DFT results

Task: estimate the r2SCAN+rVV10 result for a Cl atom (bonded to Hf, and to 2 Ru of the surface) of intact adsorbed HfCl4 on Ru(0001)-(2×2) with 0.25 ML of O in hcp sites (surface coverage 0.99 nm⁻²).
Answer: bond length d(Cl-Hf) 2.47 Å, distance from adsorbate Cl to the bonded surface Ru atom 2.76 Å and perpendicular height above the outermost heavy atom of the adsorbate-free substrate 1.3 Å

Task: estimate the r2SCAN+rVV10 result for the reaction O-H* + SiH3(NMe2) → O-SiH3* + HNMe2 (first ligand exchange) on (101) face of α-cristobalite (SiO$_2$) bearing 4.9 single silanols (≡Si–OH) per square nanometre (cell area 1.63 nm²) (remark: so low a frequency is only rough).
Answer: TS imaginary frequency (lower bound) 93 cm⁻¹

Task: estimate the RPBE-D3//r2SCAN+rVV10 result for CF adsorbed on fluorinated monoclinic HfO2(-111), with 18.3 F per nm² (coverage 0.76 per nm², reacted: CF2 (with F from the surface, on Hf)) (remark: not checked against measurements; the surface is metastable, as it has a lower form; other products may be lower).
Answer: reactive adsorption energy relative to the gas-phase molecule (negative = exothermic) -1.10 eV

Q: What does r2SCAN-D4//ωB97X-D3(BJ) give for the gas-phase dissociation Ge(OH)(dmamp) → Ge(dmamp) + OH (dmamp: 1-dimethylamino-2-methyl-2-propoxo) (remark: not checked against measurements)?
A: The bond dissociation energy at 0 K is 4.32 eV.

Q: What does r2SCAN ΔSCF give for a pair made of a Sn-for-Ga substitution and a native O interstitial in InGaZnO$_4$ in P2/m (Ga and Zn ordered in rows, charge -1, atom: O with 2 Zn at 1.87 to 1.88 Å, 1 Sn at 1.93 Å and 1 O at 2.44 Å, part of the defect) (remark: such values missed their lab check)?
A: The O 1s core-level binding energy shift relative to the average over O sites in the perfect crystal is -2.14 eV, the initial-state O 1s binding-energy shift with respect to the O site average in the pristine crystal is -2.30 eV and the ΔE$_B$(O 1s) due to final-state effects (vs. site-averaged O in the pristine host) is 0.16 eV.

Q: What does RPBE//rev-vdW-DF2 give for the transfer of one N(CH$_3$)$_2$ ligand from adsorbed Al(N(CH$_3$)$_2$)2 to the Al/Ni-terminated NiAl(110) surface to leave adsorbed Al(N(CH$_3$)$_2$)?
A: The reaction barrier measured from the adsorbed reactant is 0.93 eV.

Task: estimate the ωB97M-V//ωB97X-D3(BJ) result for gaseous IrClBr (name: bromochloroiridium).
Answer: Ir 5d component of the MO emptied upon vertical ionization 53 %, Ir 6s component of the MO emptied upon vertical ionization 40 %, Cl 3p component of the MO emptied upon vertical ionization 4 % and RMS radius of the orbital vacated by vertical ionization 1.4 Å

Q: What does optB88-vdW on rev-vdW-DF2 geometries give for an ordered monolayer of the carboxylic acid C12H24O2 (R-COOH → RCOO* + ½ H2, R = undecyl) on clean cobalt (0001) surface (3.81 molecules/nm², 1 per cell) (remark: this kind of calculation missed its lab check; such changes were mostly too negative; noisy by about 0.05 eV)?
A: The ΔΦ is -1.25 eV.

Task: estimate the RPBE result for Rh in Fm-3m (in compression along [100], other stresses relaxed) (remark: not checked against measurements; in r2SCAN an instability sets in before the peak).
Answer: ideal compressive strength (first maximum of the true stress) 28.1 GPa and compressive ε$_{eng}$ at σ$_{peak}$ 12.5 %

Task: estimate the r2SCAN+rVV10 result for a single Ne atom on a pristine freestanding 1H-WSe$_2$ monolayer.
Answer: ΔZPE at the permeation transition state relative to the gas phase 0.053 eV

Q: What does RPBE//rev-vdW-DF2 give for the reaction cyclo[C(CHC)CCHCHCH]* → cyclo[CCCHCHCH]* + CHC* on Al-terminated RuAl(100)?
A: The reaction barrier measured from the adsorbed reactant is 1.47 eV.

Task: estimate the r2SCAN-D4//ωB97X-D3(BJ) result for the gas-phase dissociative electron attachment e⁻ + SiH2(OMe)2 → SiH(OMe)2⁻ + H (remark: not checked against measurements).
Answer: thermochemical onset at 0 K 2.71 eV

Task: estimate the HSE06 band edges on the r2SCAN+rVV10 line-up result for a shorted capacitor of tetragonal (P4mm) KNbO3 (001) between Ir-ended IrAl(001) electrodes (17 cation planes thick, ending in KO, CsCl-type IrAl strained to fit the film, abrupt single-domain model) (remark: this method missed its lab check; the electrode is strained by up to 6.1%; sensitive to the k-mesh; carriers spilled into the film in r2SCAN+rVV10, so barriers and fields reflect a pinned band edge, not the interface).
Answer: electron Schottky barrier height with polarization pointing away from the interface 0.73 eV, electron barrier height for polarization directed toward the interface -0.07 eV, E$_F$ − E$_V$ at the interface that the polarisation points away from 2.18 eV and hole Schottky barrier height with polarization pointing toward the interface 2.98 eV

Task: estimate the PBE0-D3(BJ) on r2SCAN+rVV10 geometries result for one Kr atom in SiO$_2$ glass with six Si atoms per OH group (represented by Si$_{36}$O$_{75}$H$_6$) (at the bottleneck of one simulation cell, within a ring of 12 Si and 12 O, centered 2.28 Å from the nearest atom of the unperturbed glass, shortest contact Kr···O 2.83 Å) (remark: not checked against measurements; the glass is a bond-switching model).
Answer: E$_a$ for permeation (highest transition state on the easiest route through the glass vs. the free gas) 0.69 eV and E$_{TS}$ − E$_{min}$ for diffusion (TS: highest point of the easiest path through the glass, min: lowest-energy site) 1.06 eV

Task: estimate the r2SCAN+rVV10 result for wurtzite-structure AlN containing 8.33 at.% zinc and 8.33 at.% titanium relative to total cations (unstressed single-domain crystal, disorder represented by a single Al$_{40}$Zn$_4$Ti$_4$N$_{48}$ quasirandom cell) (remark: this method missed its lab check).
Answer: d33 piezoelectric coefficient 7.2 pm/V, d31 piezoelectric coefficient -2.7 pm/V, d15 piezoelectric coefficient -2.4 pm/V and film piezoelectric modulus d33,f under substrate clamping, along c 5.24 pm/V

Task: estimate the HSE06 on r2SCAN geometries result for the intrinsic-type stacking fault on the (111) plane of ZnS in F$\bar{4}$3m (compressed by 3% perpendicular to the plane, with the work term for that constant stress included, periodic images 51 Å apart) (remark: not checked against measurements).
Answer: calculated band gap of the perfect crystal 3.388 eV

Task: estimate the HSE06 hybrid DFT result for a pair made of a C-for-N substitution and interstitial O in beta-Si$_3$N$_4$ in P6$_3$/m (charge +2, spin 1/2, on the N site with 3 Si at a mean 1.73 Å, about C1 symmetry, nucleus: Si with 4 N at 1.71 to 1.94 Å, 2.79 Å from the atom with the most spin).
Answer: local spin population from Voronoi analysis 0.025 electrons, s contribution to the site's PAW-sphere spin magnetisation 0.006 electrons, atomic p spin population ρ$_p$ (PAW sphere) 0.012 electrons and integrated d spin density inside the atomic PAW sphere 0.002 electrons

Task: estimate the r2SCAN meta-GGA result for an excess Ge atom in non-crystalline Al$_2$O$_3$ (q = +1, E$_F$ = E$_g$/2 above the VBM, average of the lowest-energy sites of all cells) (remark: not checked against measurements; a learned potential made the glass).
Answer: E$_{sol}$ vs. bulk Ge 2.48 eV and insertion energy relative to an isolated Ge atom -1.40 eV

Q: What does optB88-vdW//rev-vdW-DF2 give for Rh(C$_2$H$_5$)Cl$_2$(ads) on RhAl(110) with Al/Rh termination (remark: the same calculation in rev-vdW-DF2 missed its lab check)?
A: The formation energy relative to Rh(s), CH$_4$(g), HCl(g) and H$_2$(g) is -0.45 eV.

Q: What does r2SCAN-D4//ωB97X-D3(BJ) give for the gas-phase dissociation SiH(NMe2)2 → SiH(NMe2) + NMe2 (remark: not checked against measurements)?
A: The bond dissociation energy at 0 K is 2.24 eV.

Task: estimate the optB88-vdW//rev-vdW-DF2 result for SiIOC(CH$_3$)(CHC(CH$_3$)(O)) on the Si-terminated PtSi(011) surface (b < a < c) (remark: the same calculation in rev-vdW-DF2 missed its lab check).
Answer: E$_f$ vs. CH$_4$(g), H$_2$O(g), SiH$_4$(g), HI(g) and H$_2$(g) 1.26 eV

Task: estimate the r2SCAN meta-GGA result for Al-terminated θ-CuAl2(110) roughened by a compact island of about half a monolayer of its own atoms (cut with its top layer 1.35 Å above the next (Al) layer, termination variant 1, 163 Å² surface cell) (remark: not checked against measurements).
Answer: k∥-conserving fraction of electron reflection 0.35 and probability of electron reflection into another band 0.44

Q: What does rev-vdW-DF2 give for the TaN(10$\bar{1}$1) surface reaction CH$_2$CHC* → CHCHC* + H* (ε phase, N-terminated slab)?
A: The C–H distance in the transition state, breaking bond is 1.45 Å, the magnitude of the imaginary frequency at the transition state in the rigid-slab approximation is 1313 cm⁻¹, the net Bader charge of the adsorbate at the transition state is -1.26 e and the ZPE correction to E$_a$,fwd is -0.14 eV.

Task: estimate the r2SCAN meta-GGA result for an In atom (bonded to 5 O and 1 H; to 6 O without the defect; 1.95 Å from the defect) at an O vacancy holding one H (charge +1; as H on metal; the missing O was bonded to 2 In and 1 Zn; nearest metals Zn at 1.8 Å, In at 2.1 Å, Zn at 2.7 Å, In at 2.7 Å and Zn at 2.9 Å) in non-crystalline In-Zn oxide of metal composition In:Zn = 1:3 (remark: such values missed their lab check, which had only other elements; a learned potential made the glass; includes a lasting rearrangement of the glass).
Answer: ¹¹⁵In NQCC (C_Q) 65 MHz and asymmetry parameter of the nuclear quadrupole interaction 0.35